transition-state theory on r2SCAN+rVV10 predicts that the reaction Si-OH + H2S → Si-SH + H2O of one molecule with one Si-OH bond in amorphous SiO2 network averaging 1/6 OH group per Si atom (model stoichiometry Si36O75H6) (at one 1.61 Å bond selected for a low transition-state energy, attacked Si coordinated by 4 O, leaving O by 1 H and 1 Si, Si–O–H angle 125°) (remark: not checked against measurements; the glass is a bond-switching model; the highest of 2 saddles; no tunnelling or back reaction) has a log10(A/s⁻¹) at 25 °C (ZPE term included in A) of 12.8, an intrinsic rate constant at 400 °C with the molecule in place at the bond (log10 of the value in s⁻¹) of -0.1, a log10 of the rate in s⁻¹, normalized per bond, at the equilibrium gas loading for 1 bar and 400 °C of -5.1, a log10(A/s⁻¹) at 400 °C (ZPE term included in A) of 12.3, an intrinsic rate constant at 900 °C with the molecule in place at the bond (log10 of the value in s⁻¹) of 5.0 and a log10 of the rate in s⁻¹, normalized per bond, at the equilibrium gas loading for 1 bar and 900 °C of -0.9.
transition-state theory on r2SCAN+rVV10 gives the reaction Si-N + HCl → Si-Cl + H-N of one molecule with one Si-N bond in silicon-rich hydrogenated amorphous silicon nitride (SiN:H) with 13% H (modelled as Si52N56H16) (at one 1.76 Å bond picked for a low product, with the attacked Si bonded to 1 H, 2 N and 1 Si, and the leaving N to 3 Si at angles of 119° and 125° to the bond) (remark: not checked against measurements; the glass is a bond-switching model; the highest of 2 saddles; leaves out any barrier to the bond's final parting; a higher saddle may lie on the way; no tunnelling or back reaction) a log10(A/s⁻¹) at 25 °C (ZPE term included in A) of 10.3, an intrinsic rate constant at 400 °C with the molecule in place at the bond (log10 of the value in s⁻¹) of 3.9, a log10 of the rate in s⁻¹, normalized per bond, at the equilibrium gas loading for 1 bar and 400 °C of -0.6, a log10(A/s⁻¹) at 400 °C (ZPE term included in A) of 11.0, an intrinsic rate constant at 900 °C with the molecule in place at the bond (log10 of the value in s⁻¹) of 7.1 and a log10 of the rate in s⁻¹, normalized per bond, at the equilibrium gas loading for 1 bar and 900 °C of 1.8.
transition-state theory on r2SCAN+rVV10 predicts that the reaction Si-O + HCl → Si-Cl + H-O of one molecule with one Si-O bond in SiOCN (amorphous, 11 at% H, model formula Si40O40N18C10H14) (breaking one 1.63 Å bond picked so that both TS and product lie low in energy, where the target Si has 4 bonds to O and the outgoing O has 2 to Si meeting at 144°) (remark: not checked against measurements; the glass is a bond-switching model; no tunnelling or back reaction) has a log10(A/s⁻¹) at 900 °C (ZPE term included in A) of 11.3.
transition-state theory on r2SCAN+rVV10 predicts that the reaction Ge-Se + HF → Ge-F + H-Se of one molecule with one Ge-Se bond in glassy GeSe (at a typical bond of length 2.37 Å, where the Ge under attack has 2 Se and 2 Ge neighbors and the departing Se has 2 Ge, at 107° to the bond) (remark: not checked against measurements; a learned potential made the glass; other bonds change too; no tunnelling or back reaction) has a log10(A/s⁻¹) at 25 °C (ZPE term included in A) of 13.5, an intrinsic rate constant at 400 °C with the molecule in place at the bond (log10 of the value in s⁻¹) of 7.0, a log10 of the rate in s⁻¹, normalized per bond, at the equilibrium gas loading for 1 bar and 400 °C of -2.0, a log10(A/s⁻¹) at 400 °C (ZPE term included in A) of 12.9, an intrinsic rate constant at 900 °C with the molecule in place at the bond (log10 of the value in s⁻¹) of 9.3 and a log10 of the rate in s⁻¹, normalized per bond, at the equilibrium gas loading for 1 bar and 900 °C of 1.4.
transition-state theory on r2SCAN+rVV10 gives the reaction P=O + H2 → P(H)-OH of one molecule with one P=O bond in borophosphosilicate glass with three B and two P to 14 Si (modelled as Si28B6P4O75) (at one 1.45 Å bond picked as typical, with the attacked P bonded to O at 1.45, O at 1.57, O at 1.57 and O at 1.58 Å, and the double bond's O to 1 P) (remark: not checked against measurements; the glass is a bond-switching model; no tunnelling or back reaction) a log10(A/s⁻¹) at 25 °C (ZPE term included in A) of 11.3, an intrinsic rate constant at 400 °C with the molecule in place at the bond (log10 of the value in s⁻¹) of -6.0, a log10 of the rate in s⁻¹, normalized per bond, at the equilibrium gas loading for 1 bar and 400 °C of -9.9, a log10(A/s⁻¹) at 400 °C (ZPE term included in A) of 11.0, an intrinsic rate constant at 900 °C with the molecule in place at the bond (log10 of the value in s⁻¹) of 1.1 and a log10 of the rate in s⁻¹, normalized per bond, at the equilibrium gas loading for 1 bar and 900 °C of -2.9.
transition-state theory on r2SCAN+rVV10 gives the reaction B-N + H2S → B-SH + H-N of one molecule with one B-N bond in threefold-coordinated (sp²) amorphous BN (single typical site: bond length 1.42 Å, B under attack with 3 N neighbors, departing N with 3 B neighbors and angles to the bond of 102° and 115°) (remark: not checked against measurements; the glass is a bond-switching model; the attacked bond doesn't fully break; no tunnelling or back reaction) a log10(A/s⁻¹) at 25 °C (ZPE term included in A) of 13.8, an intrinsic rate constant at 400 °C with the molecule in place at the bond (log10 of the value in s⁻¹) of -0.4, a log10 of the rate in s⁻¹, normalized per bond, at the equilibrium gas loading for 1 bar and 400 °C of -9.4, a log10(A/s⁻¹) at 400 °C (ZPE term included in A) of 13.1, an intrinsic rate constant at 900 °C with the molecule in place at the bond (log10 of the value in s⁻¹) of 5.2 and a log10 of the rate in s⁻¹, normalized per bond, at the equilibrium gas loading for 1 bar and 900 °C of -3.3.
transition-state theory on r2SCAN+rVV10 predicts that the reaction Si-O + HCl → Si-Cl + H-O of one molecule with one Si-O bond in borosilicate glass with four B to 15 Si (modelled as Si30B8O72) (at one 1.62 Å bond picked as typical, with the attacked Si bonded to 4 O, and the leaving O to 2 Si at an angle of 130° to the bond) (remark: not checked against measurements; the glass is a bond-switching model; the highest of 2 saddles; rough, as the saddle's unstable mode wasn't resolved; no tunnelling or back reaction) has a log10(A/s⁻¹) at 900 °C (ZPE term included in A) of 11.6.